## Ni(CO)4/AlH(CH3)2 thermal ALD of NiAl (Ni(CO)4 dosed first) on Al-terminated NiAl(100), doses: 10 Pa for 2 s then 100 Pa for 10 s, with 5 s purges
a mean-field microkinetic model on rev-vdW-DF2 (worse than guessing on published processes) results
remark: this model missed its lab check; growth from the precursor alone may be false; the model has no sink for the precursor's carbon, so any that stays limits growth; saturation is unsure, as dense layers rebuild the surface; the cycles deposit an excess of the co-reactant's metal, off the film's composition, with solid C favoured; the co-reactant alone keeps depositing its own metal
net Al growth per cycle (100 °C): 680 atoms/nm²
net Ni growth per cycle (100 °C): 0.93 atoms/nm²

## thermal Ni2Al3 ALD with the Ni(CO)4–Al(N(CH3)2)3–H2 pulse sequence on the Al-terminated Ni2Al3(10-11) starting surface, doses: 10 Pa for 2 s then 100 Pa for 10 s then 100 Pa for 10 s, with 5 s purges
a mean-field microkinetic model on r2SCAN+rVV10//rev-vdW-DF2 (worse than guessing on published processes) results
remark: this model missed its lab check; growth from the precursor alone may be false; the model has no sink for the precursor's carbon, so any that stays limits growth; unlimited, CVD-like growth from an endless supply of gas, off the film's composition, with solid C favoured; not yet steady
net Al growth per cycle (300 °C): 0.13 atoms/nm²
net Ni growth per cycle (300 °C): 0.32 atoms/nm²